DFT results

monoclinic HfO2 in P21/c, S on O's site, charge +1, spin 1/2, on the O site with 3 Hf at a mean 2.08 Å, about C1 symmetry, nucleus: O with 4 Hf at 2.13 to 2.29 Å, 2.92 Å from the atom with the most spin by r2SCAN on HSE06 geometries (remark: this charge is never the stable one) -> nuclear quadrupole coupling constant of ¹⁷O -0.86 MHz, ∫(ρ↑ − ρ↓) dV over the atom's Voronoi cell 0.016 electrons
α-quartz silicon dioxide in P3221, No. 154, iron interstitial defect, charge +2, spin 2, about C1 symmetry, nucleus: O with 2 Si at 1.64 to 1.68 Å and 1 Fe at 2.31 Å, 2.31 Å from the atom with the most spin by r2SCAN on HSE06 geometries (remark: the sign means little, as η is near 1) -> nuclear quadrupole coupling constant of ¹⁷O 4.64 MHz
HfZrO4 in Pc, Cu on Hf's site, polar orthorhombic phase, Hf and Zr in alternate (001) planes, charge -2, spin 1/2, about C1 symmetry, nucleus: O with 1 Cu at 2.11 Å, 2 Zr at 2.13 to 2.23 Å and 1 Hf at 2.21 Å, 2.11 Å from the atom with the most spin by r2SCAN on HSE06 geometries -> nuclear quadrupole coupling constant of ¹⁷O 1.30 MHz, ∫(ρ↑ − ρ↓) dV over the atom's Voronoi cell 0.061 electrons
wurtzite zinc(II) oxide, zinc–oxygen divacancy (V_Zn–V_O), charge +1, spin 1/2, about C1 symmetry, nucleus: O with 4 Zn at 1.95 to 1.98 Å, 3.02 Å from the atom with the most spin by r2SCAN on HSE06 geometries -> nuclear quadrupole coupling constant of ¹⁷O -0.61 MHz, ∫(ρ↑ − ρ↓) dV over the atom's Voronoi cell 0.043 electrons
monoclinic IGZO in P2/m, No. 10, vacancy–tungsten complex (V_Zn–W_In), Ga and Zn ordered in rows, charge +2, spin 1/2, on the In site with 6 O at a mean 2.19 Å, about C1 symmetry, nucleus: O with 1 Zn at 1.99 Å and 3 In at 2.16 to 2.18 Å, 2.92 Å from the atom with the most spin by r2SCAN on HSE06 geometries (remark: not fully relaxed) -> nuclear quadrupole coupling constant of ¹⁷O -0.65 MHz, ∫(ρ↑ − ρ↓) dV over the atom's Voronoi cell 0.028 electrons
corundum (aluminium oxide), vacancy–chlorine complex (V_Al–Cl_O), charge +1, spin 1/2, about C1 symmetry, nucleus: O with 3 Al at 1.78 to 1.87 Å, 4.3 Å from the atom with the most spin by r2SCAN on HSE06 geometries (remark: the ground state is unsure) -> nuclear quadrupole coupling constant of ¹⁷O 3.14 MHz, ∫(ρ↑ − ρ↓) dV over the atom's Voronoi cell 0.051 electrons
monoclinic ZrO2 in P21/c, Al on Zr's site, charge 0, spin 1/2, about C1 symmetry, nucleus: O with 1 Al at 2.11 Å and 2 Zr at 2.32 to 2.34 Å, with the most spin by r2SCAN on HSE06 geometries (remark: a lower, rearranged state exists) -> nuclear quadrupole coupling constant of ¹⁷O -13.3 MHz, ∫(ρ↑ − ρ↓) dV over the atom's Voronoi cell 0.814 electrons
A-type lanthanum(III) oxide, oxygen-site vacancy, charge -2, spin 1, on the O site with 4 La at a mean 2.39 Å, about C3v symmetry, nucleus: O with 4 La at 2.31 to 2.44 Å, 2.42 Å from the atom with the most spin, mean of 3 alike by r2SCAN on HSE06 geometries -> nuclear quadrupole coupling constant of ¹⁷O 1.11 MHz, ∫(ρ↑ − ρ↓) dV over the atom's Voronoi cell 0.128 electrons